Calculated properties

At the r²SCAN level, AlZnY2 in Fm-3m shows a plasma frequency of 3.48 eV, a rms Fermi velocity of 4.32 ×10⁵ m/s and a resistivity times mean free path of 19.0 ×10⁻¹⁶ Ω m².

At the r²SCAN level, Zn5ZrSc2 in I4/mmm shows a plasma frequency of 2.75 eV, a rms Fermi velocity of 3.13 ×10⁵ m/s, a resistivity times mean free path of 23.3 ×10⁻¹⁶ Ω m², a lowest plasma frequency of 2.61 eV, a highest plasma frequency of 2.82 eV and a resistivity times mean free path along best axis of 22.6 ×10⁻¹⁶ Ω m².